First-principles data

- Ta5NbMo6 (space group Immm): r²SCAN single-crystal elastic constant C44 61.2 GPa, single-crystal elastic constant C55 117 GPa, single-crystal elastic constant C66 60.9 GPa
- Zn2Ca3Si4 (space group C2/m): r²SCAN single-crystal elastic constant C11 108 GPa, single-crystal elastic constant C12 35.5 GPa, single-crystal elastic constant C13 37.2 GPa, single-crystal elastic constant C22 150 GPa, single-crystal elastic constant C23 41.6 GPa, single-crystal elastic constant C33 130 GPa
- CuY6Se3S2 (space group C2/m): r²SCAN single-crystal elastic constant C46 18.7 GPa
- C2H6BaN4O5 (space group P2_1/c): r2SCAN+rVV10 single-crystal elastic constant C44 21.6 GPa, single-crystal elastic constant C55 6.1 GPa, single-crystal elastic constant C66 9.7 GPa, single-crystal elastic constant C15 -2.3 GPa, single-crystal elastic constant C25 -4.2 GPa, single-crystal elastic constant C35 -1.7 GPa
- In3Te (space group P4/mmm): r2SCAN+rVV10 single-crystal elastic constant C11 55.2 GPa, single-crystal elastic constant C12 16.4 GPa, single-crystal elastic constant C13 28.0 GPa, single-crystal elastic constant C33 59.2 GPa, single-crystal elastic constant C44 11.1 GPa, single-crystal elastic constant C66 11.5 GPa
- ZnGd3O (space group Pm-3m): r²SCAN single-crystal elastic constant C11 156 GPa, single-crystal elastic constant C12 41.5 GPa, single-crystal elastic constant C44 42.7 GPa
- SrNiSe2O8 (space group R-3): r2SCAN+U single-crystal elastic constant C15 -1.8 GPa
- CaSr3P3 (space group P2_13): r2SCAN+rVV10 single-crystal elastic constant C11 92.4 GPa, single-crystal elastic constant C12 22.4 GPa, single-crystal elastic constant C44 17.7 GPa